DFT results

## the Al vacancy on Al/Au-terminated P21/m AuAl(10-1), ideal cut, lowest-energy termination, cell with β = 92°
PBEsol + transition-state theory with r2SCAN vibrations results
remark: the same calculation in r2SCAN missed its lab check on pure metals' adatoms; a lower path may exist; a lower form of the defect may exist; may depend on the cell's size; this ideal face wouldn't be stable in equilibrium
log10 of the [010]-direction defect diffusion coefficient in cm²/s at 300 °C: -5.4
log10 of the mass-transfer surface diffusivity δs·Ds in cm^3/s along [010] at 100 °C, stoichiometric composition: -25.3
log10 of the mass-transfer surface diffusivity δs·Ds in cm^3/s along [010] at 300 °C, stoichiometric composition: -19.9
log10 of the mass-transfer surface diffusivity δs·Ds in cm^3/s along [010] at 400 °C, stoichiometric composition: -18.4

## Rh2Si (space group Pnma), Rh_Si-V_Si pair
r2SCAN + transition-state theory with r2SCAN vibrations results
remark: this method missed its lab check on diffusion in compounds; a lower path may exist
log10(D_defect,b / cm² s⁻¹) at 300 °C: -24.0

## Si_ad on Lu-terminated LuSi(010) (CrB prototype), most stable termination, unreconstructed
PBEsol + transition-state theory with r2SCAN vibrations results
remark: the same calculation in r2SCAN missed its lab check on pure metals' adatoms; this ideal face wouldn't be stable in equilibrium
log10 of the defect diffusion coefficient in cm²/s at 300 °C perpendicular to [001]: -18.7

## the Hf adatom on Hf/Si-terminated C49 HfSi2(001), ideal cut
RPBE + transition-state theory with r2SCAN vibrations results
remark: the same calculation in r2SCAN missed its lab check on pure metals' adatoms; its lowest form is Hf on Si's site plus Si adatom; a lower path may exist; uses lower magnetic states in which it wasn't relaxed; this ideal face wouldn't be stable in equilibrium
log10 of the defect diffusion coefficient in cm²/s at 300 °C perpendicular to [100]: -27.9
log10(δD_s / cm³ s⁻¹) at 100 °C across [100], stoichiometric crystal: -75.8
log10(δD_s / cm³ s⁻¹) at 300 °C across [100], stoichiometric crystal: -52.2
log10(δD_s / cm³ s⁻¹) at 400 °C across [100], stoichiometric crystal: -45.6

## titanium disilicide (space group Cmcm), interstitial Ti (Ti_i)
r2SCAN + transition-state theory with r2SCAN vibrations results
remark: this method missed its lab check on diffusion in compounds; its lowest form is Ti on Si's site plus Si interstitial; a lower path may exist; uses lower magnetic states in which it wasn't relaxed
log10(D_defect,b / cm² s⁻¹) at 300 °C: -23.8

## yttrium monosilicide (space group Cmcm), Si_Y-V_Y pair
PBEsol + transition-state theory with r2SCAN vibrations results
remark: the same calculation in r2SCAN missed its lab check on diffusion in compounds; a lower path may exist
log10(D_defect,c / cm² s⁻¹) at 300 °C: -16.5

## Nb adatom on the Al-terminated (110) surface of tetragonal Al3Nb (Strukturbericht D0_22), most stable termination, unreconstructed
PBEsol + transition-state theory with r2SCAN vibrations results
remark: the same calculation in r2SCAN missed its lab check on pure metals' adatoms; its lowest form is Nb on Al's site plus Al adatom
log10 of the [-110]-direction defect diffusion coefficient in cm²/s at 300 °C: -13.0
log10 of the mass-transfer surface diffusivity δs·Ds in cm^3/s along [-110] at 100 °C, stoichiometric composition: -52.9
log10 of the mass-transfer surface diffusivity δs·Ds in cm^3/s along [-110] at 300 °C, stoichiometric composition: -37.7
log10 of the mass-transfer surface diffusivity δs·Ds in cm^3/s along [-110] at 400 °C, stoichiometric composition: -33.4

## vanadium trialuminide (space group I4/mmm), Al vacancy (Vac_Al), Al3Ti-type structure
RPBE + transition-state theory with r2SCAN vibrations results
remark: the same calculation in r2SCAN missed its lab check on diffusion in compounds
log10(D_defect,c / cm² s⁻¹) at 300 °C: -10.7

## palladium monosilicide (space group Pnma), interstitial Pd (Pd_i)
PBEsol + transition-state theory with r2SCAN vibrations results
remark: the same calculation in r2SCAN missed its lab check on diffusion in compounds
log10(D_defect,b / cm² s⁻¹) at 300 °C: -13.7

## Al3Ta (space group I4/mmm), Ta on Al's site paired with one Al vacancy, D022 structure
PBEsol + transition-state theory with r2SCAN vibrations results
remark: the same calculation in r2SCAN missed its lab check on diffusion in compounds
lg D of the defect itself, ⊥ c, 300 °C, D in cm² s⁻¹: -14.7

## Si vacancy on Pt-terminated I4/mmm Pt2Si(101), most stable termination, unreconstructed
RPBE + transition-state theory with r2SCAN vibrations results
remark: the same calculation in r2SCAN missed its lab check on pure metals' adatoms; a lower path may exist; this ideal face wouldn't be stable in equilibrium
log10 of the [010]-direction defect diffusion coefficient in cm²/s at 300 °C: -17.7
log10 of the mass-transfer surface diffusivity δs·Ds in cm^3/s along [010] at 100 °C, stoichiometric composition: -54.4
log10 of the mass-transfer surface diffusivity δs·Ds in cm^3/s along [010] at 300 °C, stoichiometric composition: -38.0
log10 of the mass-transfer surface diffusivity δs·Ds in cm^3/s along [010] at 400 °C, stoichiometric composition: -33.4

## self-adatom on the (10-11) surface of hexagonal close-packed ruthenium, most stable termination, unreconstructed
PBEsol + transition-state theory with r2SCAN vibrations results
remark: the same calculation in r2SCAN missed its lab check
log10 of the [010]-direction defect diffusion coefficient in cm²/s at 300 °C: -12.8
log10 [δ_sD_s (cm³/s)] parallel to [010], 100 °C: -37.8
log10 [δ_sD_s (cm³/s)] parallel to [010], 300 °C: -28.1
log10 [δ_sD_s (cm³/s)] parallel to [010], 400 °C: -25.4

## Al atom adsorbed on Al-terminated D022-Al3Hf(101), most stable termination, unreconstructed
PBEsol + transition-state theory with r2SCAN vibrations results
remark: the same calculation in r2SCAN missed its lab check on pure metals' adatoms
log10 of the [010]-direction defect diffusion coefficient in cm²/s at 300 °C: -3.5
log10 of the mass-transfer surface diffusivity δs·Ds in cm^3/s along [010] at 100 °C, stoichiometric composition: -24.3
log10 of the mass-transfer surface diffusivity δs·Ds in cm^3/s along [010] at 300 °C, stoichiometric composition: -19.0
log10 of the mass-transfer surface diffusivity δs·Ds in cm^3/s along [010] at 400 °C, stoichiometric composition: -17.5

## vacant Si site on the (11-20) surface of C40-phase TaSi2 with mixed Si/Ta termination, most stable termination, unreconstructed
PBEsol + transition-state theory with r2SCAN vibrations results
remark: the same calculation in r2SCAN missed its lab check on pure metals' adatoms; its lowest form is Si vacancy plus Si on Ta's site plus Ta on Si's site; this ideal face wouldn't be stable in equilibrium
log10 of the [001]-direction defect diffusion coefficient in cm²/s at 300 °C: -18.3
log10 of the mass-transfer surface diffusivity δs·Ds in cm^3/s along [001] at 100 °C, stoichiometric composition: -53.2
log10 of the mass-transfer surface diffusivity δs·Ds in cm^3/s along [001] at 300 °C, stoichiometric composition: -37.5
log10 of the mass-transfer surface diffusivity δs·Ds in cm^3/s along [001] at 400 °C, stoichiometric composition: -33.1

## MoAl5 (space group R-3c), Al_Mo-V_Mo pair
r2SCAN + transition-state theory with r2SCAN vibrations results
remark: this method missed its lab check on diffusion in compounds; uses lower magnetic states in which it wasn't relaxed
log10(D_defect,c / cm² s⁻¹) at 300 °C: -39.8

## the Si adatom on Rh/Si-terminated MnP-type RhSi(010), ideal cut
PBEsol + transition-state theory with r2SCAN vibrations results
remark: the same calculation in r2SCAN missed its lab check on pure metals' adatoms
log10 of the [100]-direction defect diffusion coefficient in cm²/s at 300 °C: -12.5
log10 of the mass-transfer surface diffusivity δs·Ds in cm^3/s along [100] at 100 °C, stoichiometric composition: -30.7
log10 of the mass-transfer surface diffusivity δs·Ds in cm^3/s along [100] at 300 °C, stoichiometric composition: -23.5
log10 of the mass-transfer surface diffusivity δs·Ds in cm^3/s along [100] at 400 °C, stoichiometric composition: -21.5

## the Al vacancy on Al/Lu-terminated C15 Al2Lu(110), ideal cut, lowest-energy termination
r2SCAN + transition-state theory with r2SCAN vibrations results
remark: this method missed its lab check on pure metals' adatoms; its lowest form is Al vacancy plus Al on Lu's site plus Lu on Al's site; a lower path may exist; uses lower magnetic states in which it wasn't relaxed; a lower electronic state may exist; this ideal face wouldn't be stable in equilibrium
log10 of the defect diffusion coefficient in cm²/s at 300 °C perpendicular to [-110]: -22.2
log10(δD_s / cm³ s⁻¹) at 100 °C across [-110], stoichiometric crystal: -50.5
log10(δD_s / cm³ s⁻¹) at 300 °C across [-110], stoichiometric crystal: -35.5
log10(δD_s / cm³ s⁻¹) at 400 °C across [-110], stoichiometric crystal: -31.4

## single Ru vacancy on Al-terminated Ru2Al3(001) (Os2Al3 type), most stable termination, unreconstructed
PBEsol + transition-state theory with r2SCAN vibrations results
remark: the same calculation in r2SCAN missed its lab check on pure metals' adatoms; uses lower magnetic states in which it wasn't relaxed
log10 of the surface-defect hopping diffusivity in cm²/s at 300 °C: -28.2
log10 of the surface mass-transport diffusivity δD (cm³/s) at 100 °C, stoichiometric crystal: -70.5
log10 of the surface mass-transport diffusivity δD (cm³/s) at 300 °C, stoichiometric crystal: -48.7
log10 of the surface mass-transport diffusivity δD (cm³/s) at 400 °C, stoichiometric crystal: -42.7

## aluminum vacancy at the aluminum/lutetium-terminated (100) face of Al3Lu in the L12 structure, most stable termination, unreconstructed
r2SCAN + transition-state theory with r2SCAN vibrations results
remark: this method missed its lab check on pure metals' adatoms; uses lower magnetic states in which it wasn't relaxed
log10 of the surface-defect hopping diffusivity in cm²/s at 300 °C: -24.2
log10 of the surface mass-transport diffusivity δD (cm³/s) at 100 °C, stoichiometric crystal: -61.1
log10 of the surface mass-transport diffusivity δD (cm³/s) at 300 °C, stoichiometric crystal: -42.5
log10 of the surface mass-transport diffusivity δD (cm³/s) at 400 °C, stoichiometric crystal: -37.4

## Pd2Si (space group P-62m), Si vacancy
r2SCAN + transition-state theory with r2SCAN vibrations results
remark: this method missed its lab check on diffusion in compounds; the barrier is too low for transition-state theory; the vibrations may not be converged with the k-points; the crystal distorts easily, so it may depend on the cell; may be far off, as the crystal is nearly unstable
log10(D_defect,c / cm² s⁻¹) at 300 °C: -3.2

## the Cu vacancy on Al-terminated C2/m CuAl(110), ideal cut, lowest-energy termination, cell with β = 125°
PBEsol + transition-state theory with r2SCAN vibrations results
remark: the same calculation in r2SCAN missed its lab check on pure metals' adatoms; its lowest form is Al vacancy plus Al on Cu's site; a lower path may exist; a lower form of the defect may exist; may depend on the cell's size; this ideal face wouldn't be stable in equilibrium; the path runs obliquely to this direction
log10 of the defect diffusion coefficient in cm²/s at 300 °C perpendicular to [1-10]: -11.7

## Al adatom on Au-terminated fluorite AuAl2(100), most stable termination, unreconstructed
PBEsol + transition-state theory with r2SCAN vibrations results
remark: the same calculation in r2SCAN missed its lab check on pure metals' adatoms; its lowest form is 2 × Al vacancy plus 3 × Al adatom; may not be converged with the cell's size; this ideal face wouldn't be stable in equilibrium
log10 of the surface-defect hopping diffusivity in cm²/s at 300 °C: -10.5

## aluminum vacancy at the aluminum/scandium-terminated (100) face of Al3Sc in the L12 structure, most stable termination, unreconstructed
RPBE + transition-state theory with r2SCAN vibrations results
remark: the same calculation in r2SCAN missed its lab check on pure metals' adatoms; uses lower magnetic states in which it wasn't relaxed
log10 of the surface-defect hopping diffusivity in cm²/s at 300 °C: -20.6
log10 of the surface mass-transport diffusivity δD (cm³/s) at 100 °C, stoichiometric crystal: -53.4
log10 of the surface mass-transport diffusivity δD (cm³/s) at 300 °C, stoichiometric crystal: -37.1
log10 of the surface mass-transport diffusivity δD (cm³/s) at 400 °C, stoichiometric crystal: -32.5

## scandium monosilicide (space group Cmcm), V_ScV_Si
RPBE + transition-state theory with r2SCAN vibrations results
remark: the same calculation in r2SCAN missed its lab check on diffusion in compounds; a lower path may exist
log10(D_defect,b / cm² s⁻¹) at 300 °C: -17.7

## Cu adatom on Al-terminated θ-CuAl2(211), most stable termination, unreconstructed
r2SCAN + transition-state theory with r2SCAN vibrations results
remark: this method missed its lab check on pure metals' adatoms; a lower path may exist; this ideal face wouldn't be stable in equilibrium
log10 of the defect diffusion coefficient in cm²/s at 300 °C perpendicular to [-111]: -11.3

## Si adatom on Si-terminated fluorite NiSi2(111), most stable termination, unreconstructed
RPBE + transition-state theory with r2SCAN vibrations results
remark: the same calculation in r2SCAN missed its lab check on pure metals' adatoms; this ideal face wouldn't be stable in equilibrium
log10 of the surface-defect hopping diffusivity in cm²/s at 300 °C: -10.5

## Si adatom on the Os/Si-terminated (110) surface of CsCl-type OsSi, ideal bulk-truncated surface
PBEsol + transition-state theory with r2SCAN vibrations results
remark: the same calculation in r2SCAN missed its lab check on pure metals' adatoms; this ideal face wouldn't be stable in equilibrium
log10 of the [001]-direction defect diffusion coefficient in cm²/s at 300 °C: -9.1
log10 of the mass-transfer surface diffusivity δs·Ds in cm^3/s along [001] at 100 °C, stoichiometric composition: -23.8
log10 of the mass-transfer surface diffusivity δs·Ds in cm^3/s along [001] at 300 °C, stoichiometric composition: -19.2
log10 of the mass-transfer surface diffusivity δs·Ds in cm^3/s along [001] at 400 °C, stoichiometric composition: -17.9

## pentamolybdenum trisilicide (space group I4/mcm), Mo vacancy (V_Mo)
RPBE + transition-state theory with r2SCAN vibrations results
remark: the same calculation in r2SCAN missed its lab check on diffusion in compounds
log10(D_defect,c / cm² s⁻¹) at 300 °C: -18.1

## surface Al vacancy on Al-terminated Al4Ca(112) (I4/mmm phase), most stable termination, unreconstructed
RPBE + transition-state theory with r2SCAN vibrations results
remark: the same calculation in r2SCAN missed its lab check on pure metals' adatoms; a lower path may exist
log10 of the defect diffusion coefficient in cm²/s at 300 °C perpendicular to [-110]: -8.9
log10(δD_s / cm³ s⁻¹) at 100 °C across [-110], stoichiometric crystal: -31.3
log10(δD_s / cm³ s⁻¹) at 300 °C across [-110], stoichiometric crystal: -22.9
log10(δD_s / cm³ s⁻¹) at 400 °C across [-110], stoichiometric crystal: -20.6

## the Al adatom on La-terminated C15 Al2La(331), ideal cut, lowest-energy termination
RPBE + transition-state theory with r2SCAN vibrations results
remark: the same calculation in r2SCAN missed its lab check on pure metals' adatoms; a lower path may exist; this ideal face wouldn't be stable in equilibrium
log10 of the defect diffusion coefficient in cm²/s at 300 °C perpendicular to [-110]: -16.5

## the W vacancy on bcc W(310), ideal cut
r2SCAN + transition-state theory with r2SCAN vibrations results
remark: this method missed its lab check on pure metals' adatoms
log10 of the [001]-direction defect diffusion coefficient in cm²/s at 300 °C: -20.4
log10 [δ_sD_s (cm³/s)] parallel to [001], 100 °C: -42.2
log10 [δ_sD_s (cm³/s)] parallel to [001], 300 °C: -31.0
log10 [δ_sD_s (cm³/s)] parallel to [001], 400 °C: -27.9

## Al3Os2 (space group I4/mmm), Os_Al-V_Al pair
r2SCAN + transition-state theory with r2SCAN vibrations results
remark: this method missed its lab check on diffusion in compounds; its lowest form is Os vacancy plus 2 × Os on Al's site; uses lower magnetic states in which it wasn't relaxed
lg D of the defect itself, ⊥ c, 300 °C, D in cm² s⁻¹: -16.2